Computed values

At the rev-vdW-DF2 level, an ordered monolayer of the amine C4H11N (R-NH2 → RNH2*, R = butyl) on clean rutile SnO2(110) slab (2.33 molecules per nm², 1 per cell) (remark: this kind of calculation missed its lab check; sensitive to the slab's thickness; such changes were mostly too negative) shows a ΔWF upon coating (vacuum-level offset, band bending not included) of -2.04 eV.

According to HSE06 ΔSCF on r2SCAN geometries, a defect pair of Y-site Ge and a vacant Y site (Ge_Y–Va_Y) in cubic yttrium(III) oxide (space group No. 206) (charge -2, on the Y site with 6 O at 2.28 Å and the Y site with 6 O at 2.25 to 2.33 Å, atom: O with 1 Ge at 1.80 Å and 2 Y at 2.28 to 2.36 Å, 1.8 Å from the defect) (remark: such values missed their lab check) has a ΔBE(O 1s) vs. defect-free bulk of 0.27 eV.

According to harmonic transition-state theory on optB88-vdW//rev-vdW-DF2, I loss from SiH2I2* to give SiH2I* and I* on the Si-terminated (111) facet of NiSi2 already carrying 8.7 Cl adatoms per nm² (1.15 nm² cell) (remark: the same calculation in rev-vdW-DF2 missed its lab check on clean surfaces' barriers; the barrier may be too high, as the path starts above the reactants' lowest state; the surface itself rearranges; the layer rearranges into a higher form than its reference, and a lower one may exist) has a base-10 logarithm of the reaction probability per incident gas molecule at 300 °C, if not blocked by the layer of -23.1.

According to DFT-HSE06, Ti-site Re (Re_Ti) in rutile (titania) (net spin 2 μB at charge +1 and 3 μB at charge 0, in a metastable form at charge +1) (remark: the carrier changes its orbital on the way; depends on the cell's size; the host also self-traps holes; from an extrapolated curve; such barriers missed their lab check, and real ones can be far lower) has a classical hole-capture energy barrier from the crossing of the configuration-coordinate curves, initial charge 0 of 0.66 eV.